DFT results

compound & system & theory & remark & result \\
\hline
Si(100)-(2×1) with the dangling bond of every dimer atom saturated by one H & C atom (in C6H10; bonded to 2 C, and to Si of the surface; one of 2 alike) of reacted 3-hexyne (inserted into a surface Si-Si bond), θ = 0.85 nm⁻² & HSE06 ΔSCF on r2SCAN+rVV10 geometries & not checked against measurements; other products may be lower & core-level C 1s binding-energy shift (relative to C bonded to 2 C in gaseous hexyne) -1.40 eV \\
Sb-doped Pbcn HfO₂ (18.8 cat.% Sb) with compensating O vacancies on 4.69% of O sites & relaxed lattice parameters and positions (zero stress), one Hf₂₆Sb₆O₆₁ SQS, no configurational averaging & r2SCAN+rVV10 & - & ECN of Sb 4.4; mean bond distance of Sb to its bonded neighbours 2.119 Å; ECN of Hf 5.8; mean bond distance of Hf to its bonded neighbours 2.083 Å; ECN of O 2.9; mean bond distance of O to its bonded neighbours 2.089 Å \\
conversion of aqueous [Co(H₂O)₆]²⁺ to [Co(H₂PO₂)(H₂O)₅]⁺ by uptake of H₂PO₂⁻ and loss of H₂O & ligand, in any protonation state: hypophosphite & r2SCAN-D4/SMD//B3LYP-D4 with no outer waters & the same calculation in ωB97M-V/SMD missed its lab check; the method's mean absolute error on like measurements is 8.8 log units & log10 K_assoc at T = 25 °C 6.8 \\
Cu(H₂O)₄+ + NH₂OH = Cu(NH₂OH)(H₂O)₃+ + H₂O (aqueous) & ligand, in any protonation state: hydroxylamine & LC-ωPBE-D3(BJ)/SMD//B3LYP-D4 with no outer waters & the same calculation in ωB97M-V/SMD missed its lab check; the method's mean absolute error on like measurements is 8.8 log units & log10 K_assoc at T = 25 °C 5.7 \\